DFT results

[r²SCAN+rVV10] Tl2CuAuSe4 (I-4): (ρλ)_max (worst transport axis) = 915 ×10⁻¹⁶ Ω m²
[r2SCAN] orthorhombic AgPd4Mo (Pmmm): shortest Pd–Pd distance = 2.66 Å, shortest Mo–Pd bond length = 2.67 Å, shortest Ag–Ag distance = 2.77 Å
[r2SCAN] monoclinic NpCr2Na3Se6 (C2/m), 237Np Mössbauer spectrum: Np Mössbauer isomer shift with respect to NpAl2 = 14 mm/s
[r2SCAN] monoclinic Y6SiP2S3 (C2/m): Y 4d partial density of states at the Fermi level per eV per Y atom = 0.40, Si 3p partial density of states at the Fermi level per eV per Si atom = 0.13, P 3p partial density of states at the Fermi level per eV per P atom = 0.066, S 3p partial density of states at the Fermi level per eV per S atom = 0.057
[r²SCAN+U] monoclinic VPuF6 (C2/m): volume per atom = 17.7 Å³/atom
[r2SCAN] hexagonal Zr4C2PS (P-6m2): computed E_gap = 0.00 eV
[r2SCAN] hexagonal Ga2RhHf6 (P-62m): reflection dip wavelength λ_dip = 450 nm, reflectance at the dip minimum = 49 %
[r²SCAN+rVV10] orthorhombic Th2RbSe6 (Immm): elastic tensor component C11 = 101 GPa, elastic tensor component C12 = 24.6 GPa, elastic tensor component C13 = 26.5 GPa, elastic tensor component C22 = 128 GPa, elastic tensor component C23 = 22.3 GPa, elastic tensor component C33 = 49.0 GPa
[r2SCAN] orthorhombic Zr3YN4 (Cmmm): free-carrier plasma energy without interband screening = 6.81 eV, unscreened plasma energy (minimum over polarisation directions) = 6.71 eV, first (lowest) plasmon energy = 2.75 eV, width of the transparency window above the plasmon = 0.11 eV, plasmonic FOM (−Re ε/Im ε) at 633 nm = 7.6, fraction of incident sunlight absorbed by an opaque specimen = 18 %
[r2SCAN] tetragonal TiCu2K2S4 (P4_2/mcm): energy offset between the first and second valence bands = 0.00 eV
[r²SCAN+U+rVV10] triclinic V5NaBr12 (P1): m_e* along a = 7.4 mₑ, electron effective mass at 9° from the normal to the ac plane = 26 mₑ
[r2SCAN] orthorhombic NiScP (Pnma): density of electronic states at ε_F = 0.050 per eV per atom
[r2SCAN] orthorhombic AlGaSr3Si2 (Imm2): volume-normalised absorption cross-section of a small spherical particle in water over 400–700 nm = 12 μm²/μm³, volume-normalised absorption cross-section of a small spherical particle in water over 700–1350 nm = 4.3 μm²/μm³
[r²SCAN+rVV10] triclinic IrPbCl6 (P-1): E_f = -0.98 eV per atom
[r2SCAN] monoclinic Al2Si2O7 (C2/m): elastic tensor component C46 = -21.4 GPa
[r2SCAN] hexagonal Sc5Sb3S (P6_3/mcm): N(E_F) including spin-orbit coupling = 0.62 per eV per atom
[r²SCAN+rVV10] CsTlSiSe3 (P-1): energy offset between the first and second valence bands = 0.19 eV
[r²SCAN+U] triclinic Cr4O3F9 (P1): shear elastic modulus = 55.1 GPa, Young's modulus (Y) = 122 GPa, Poisson's ratio σ = 0.10, mass density = 3.92 g/cm3, K = 45.3 GPa, elastic anisotropy index Aᵁ = 2.3
[r²SCAN+rVV10] In15Bi4Sb (P4/mmm), 121Sb Mössbauer spectrum: Sb Mössbauer isomer shift with respect to InSb = -2.85 mm/s, nuclear quadrupole coupling constant of antimony = -0.77 mm/s
[r²SCAN+U] orthorhombic Ni5VO10B2 (Pmc2_1): density of electronic states at ε_F = 0.16 per eV per atom
[r2SCAN] Li2Pd5Sn (I4/mmm): shortest Li–Pd bond length = 2.70 Å, shortest Pd–Pd distance = 2.70 Å, shortest Pd–Sn bond length = 2.70 Å
[r²SCAN+rVV10] monoclinic SiICl2 (C2/m): m_h* at 2° from [101] = 0.70 mₑ, m_h* at 9° from [10−1] = 1.9 mₑ
[r2SCAN] orthorhombic BaOCNI (Pnma): ∂E_g/∂p = -13.3 meV/GPa, computed hydrostatic deformation potential of the gap (dE_g/dlnV) = 0.39 eV, computed derivative of the smallest direct gap with respect to ln V = 0.37 eV, K = 29.5 GPa
[r2SCAN] tetragonal RhFe2Si (P4mm): volume per atom = 12.0 Å³/atom
[r²SCAN+U shifted to the HSE06 gap] triclinic SnFeF4 (P-1): n(0) = 1.78, high-frequency relative permittivity = 3.18, n(589 nm) = 1.83, long-wavelength refractive-index anisotropy = 0.078, birefringence Δn at 589 nm = 0.098, Abbe number V_d = 23
[r2SCAN] monoclinic Sc6Sb3TeSe2 (C2/m): N(E_F) including spin-orbit coupling = 0.49 per eV per atom
[r2SCAN] BaIrIn2 (Cmcm): n(Ba 5p) per atom summed over filled states = 5.9, barycentre of the filled part of the Ba 5p band referenced to the Fermi energy = -13.60 eV, n(Ir 5d) per atom summed over filled states = 8.3, barycentre of the filled part of the Ir 5d band referenced to the Fermi energy = -2.03 eV, n(In 5s) per atom summed over filled states = 1.3, barycentre of the filled part of the In 5s band referenced to the Fermi energy = -5.58 eV
[r2SCAN] cubic Ga2Pt2O7 (Fd-3m): electric field gradient (EFG) V_zz at gallium nuclei = -3.97 ×10²¹ V/m², gallium electric field gradient (EFG) asymmetry parameter = 0.00, magnitude of the Ga quadrupole coupling constant = 16.4 MHz, Ga NQR frequency ν_NQR (highest line) = 8.20 MHz
[r²SCAN+rVV10 shifted to the HSE06 gap] monoclinic Cd2PbCs2S4 (C2/m): n(0) = 2.32, high-frequency relative permittivity = 5.40, n(589 nm) = 2.48, long-wavelength refractive-index anisotropy = 0.067, birefringence Δn at 589 nm = 0.080, Abbe number V_d = 11
[r²SCAN+U] tetragonal WInOF2 (P4/mmm): net magnetic moment μ = 0.00 μB/atom
[r2SCAN] orthorhombic AlNbTi (Pnma): volume-normalised absorption cross-section of a small spherical particle in water over 400–700 nm = 11 μm²/μm³, volume-normalised absorption cross-section of a small spherical particle in water over 700–1350 nm = 4.0 μm²/μm³
[r²SCAN+U+rVV10] monoclinic TiLiRb2Cl6 (C2/m): maximum local spin magnetic moment μ_spin within a sphere = 0.82 μB